compound	symmetry	system	functional	net moment [μB per atom]
ZnCoIr2(11-20)	R3m, no. 160	8.1 Å thick film	BEEF-vdW	0.58